With PET-OMAD-S (machine-learned potential), we obtain for AlB3N4 in P-43m (+3% uniaxial strain along [111], other dimensions held) a strain energy of 12.21 meV per atom and a uniaxial stress (+ tensile, − compressive) of 18.22 GPa.
With PBEsol, we obtain for β-Al2TiO5 in Cmcm (+0.75% biaxial strain in the (100) plane) a strain energy of 0.976 meV per atom and an average in-plane stress (σxx + σyy)/2 (tensile > 0) of 2.027 GPa.
Calculations on orthorhombic Ge1 O4 Ti1 in Cmmm (uniaxially strained by +1.5% along [001], zero transverse strain) with PET-MAD-S 1.6 (machine-learned potential) yield a strain energy of 3.441 meV per atom and a uniaxial stress (+ tensile, − compressive) of 7.337 GPa.
Calculations on InAlN2 in I-42d (-0.5% uniaxial strain along [001]) with AM05 yield a strain energy of 0.137 meV per atom and a uniaxial stress (+ tensile, − compressive) of -0.594 GPa.
Calculations on rock-salt cesium fluoride (uniaxially strained by -0.8% along [001]) with PBEsol yield a strain energy of 0.246 meV per atom and a uniaxial stress (+ tensile, − compressive) of -0.371 GPa.
Calculations on rhombohedral Ge1 Se1 Sn1 Te1 in R3m (biaxially strained by -1.5% in the (0001) plane) with PET-OMAD-S (machine-learned potential) yield a strain energy of 1.996 meV per atom and an average in-plane stress (σxx + σyy)/2 (tensile > 0) of -0.815 GPa.
With PET-OMat-S (machine-learned potential), we obtain for tetragonal B1 Co2 Ga2 La1 in P4/mmm (sheared by +3.38% between the [100] and [001] axes) a strain energy of 4.101 meV per atom and a shear stress of 2.510 GPa.
Calculations on spinel ZnGa2O4 in Fd-3m (-1.5% uniaxial strain along [110]) with r2SCAN yield a strain energy of 1.779 meV per atom and a uniaxial stress (+ tensile, − compressive) of -3.697 GPa.
With PBEsol, we obtain for cubic silver tetracyanoborate in P-43m (uniaxially strained by +1.5% along [111]) a strain energy of 0.260 meV per atom and a uniaxial stress (+ tensile, − compressive) of 0.312 GPa.
Calculations on cubic Pd1 Sn2 in Fm-3m (uniaxially strained by -3% along [001]) with revTPSS (remark: doubtful) yield a strain energy of 3.512 meV per atom.
Calculations on tetragonal Fe1 Ge3 La1 in I4mm (-2.25% (001) biaxial strain, out-of-plane dimension fixed) with SevenNet-0 (machine-learned potential) yield a strain energy of 12.07 meV per atom and an average in-plane stress (σxx + σyy)/2 (tensile > 0) of -4.670 GPa.
Calculations on orthorhombic As1 B2 P1 in Pmc2_1 (biaxially strained by +1.2% in the (001) plane) with GFN1-xTB (tight binding) yield a strain energy of 4.570 meV per atom and an average in-plane stress (σxx + σyy)/2 (tensile > 0) of 4.747 GPa.
With PBEsol, we obtain for rock-salt zinc oxide (uniaxially strained by +1.5% along [001], zero transverse strain) a strain energy of 1.482 meV per atom and a uniaxial stress (+ tensile, − compressive) of 3.523 GPa.
Calculations on RbAg3Te2 in P-3m1 (+0.8% biaxial strain in the (0001) plane) with rMS-RPBEl yield a strain energy of 0.199 meV per atom and an average in-plane stress (σxx + σyy)/2 (tensile > 0) of 0.111 GPa.
Calculations on GaAlNP in R3m (+1% biaxial strain in the (0001) plane, other dimensions held) with r2SCAN yield a strain energy of 2.400 meV per atom and an average in-plane stress (σxx + σyy)/2 (tensile > 0) of 2.505 GPa.
Calculations on LaAuS2 in P21/m (+3.6% uniaxial strain along [100]) with PET-OMat-S (machine-learned potential) (remark: doubtful) yield a strain energy of 5.063 meV per atom and a uniaxial stress (+ tensile, − compressive) of 1.442 GPa.
Calculations on monoclinic ordered Zr0.5Ti0.5S3 in Pm (sheared by +5.4% between the [010] and [001] axes) with rVV10 yield a strain energy of 3.340 meV per atom and a shear stress of 0.941 GPa.
With MACE-MPA-0+D3(BJ) (machine-learned potential), we obtain for CuAlTe2 in I-42d (-3% biaxial strain in the (100) plane) a strain energy of 10.30 meV per atom and an average in-plane stress (σxx + σyy)/2 (tensile > 0) of -2.070 GPa.
Calculations on tetragonal Al1 B1 P2 in P-4m2 (biaxially strained by -0.5% in the (001) plane) with PBEsol yield a strain energy of 0.543 meV per atom and an average in-plane stress (σxx + σyy)/2 (tensile > 0) of -1.070 GPa.
With rev-vdW-DF2, we obtain for 2H-MoTe2 in P63/mmc (+0.5% uniaxial strain along [11-20]) a strain energy of 0.202 meV per atom and a uniaxial stress (+ tensile, − compressive) of 0.549 GPa.
With LDA, we obtain for orthorhombic B1 Ca2 Co2 Si1 in Immm (biaxially strained by -2% in the (100) plane) (remark: doubtful) a strain energy of 6.548 meV per atom.
Calculations on Cu2SiS3 in Cmc21 (+2% uniaxial strain along [100], other dimensions held) with LDA yield a strain energy of 3.278 meV per atom and a uniaxial stress (+ tensile, − compressive) of 3.116 GPa.
With LDA, we obtain for cubic Mg6 O8 Ti1 in Fm-3m (uniaxially strained by -0.75% along [001]) a strain energy of 0.392 meV per atom and a uniaxial stress (+ tensile, − compressive) of -1.764 GPa.
Calculations on wurtzite cadmium selenide in P6_3mc (uniaxially strained by +0.75% along [11-20]) with MS-B86bl yield a strain energy of 0.154 meV per atom and a uniaxial stress (+ tensile, − compressive) of 0.331 GPa.